Calculated properties

According to DFT-r2SCAN, Nb4P5 (space group I4/m) (-0.5% biaxial strain in the (001) plane) has a DOS within ~0.2 eV of E_F of 0.525 states/eV per atom.
According to DFT-PBEsol, MnB₄ (manganese tetraboride) (space group Pnnm) (+1.5% uniaxial strain along [001]) has a magnetic moment of 0.11 Bohr magnetons per atom.